PBEsol with spin–orbit coupling predicts that cubic intermetallic PtAg₃ [No. 221] has a ħω_max of 24 meV.
r²SCAN+rVV10 predicts that rhombohedral SnS₂ (tin sulfide) [No. 166] has a V/N of 23.1 Å^3/atom.
HSE06 with spin–orbit coupling predicts that SnNb3S6 [P63/mcm] has a Seebeck coefficient α at 300 K without doping of 10 μV/K, a Seebeck coefficient α at 600 K without doping of 21 μV/K and a Seebeck coefficient α at 900 K without doping of 32 μV/K.
r²SCAN+rVV10 gives monoclinic Ba₂Bi₂O₂S₃ [No. 12] a u_rms(Ba) along a at 298 K of 0.096 Å, a root-mean-square displacement of barium atoms along b at 298 K of 0.095 Å, an rms vibrational amplitude of barium in the c direction at 298 K of 0.107 Å, a u_rms(Bi) along a at 298 K of 0.106 Å, a root-mean-square displacement of bismuth atoms along b at 298 K of 0.101 Å and an rms vibrational amplitude of bismuth in the c direction at 298 K of 0.095 Å.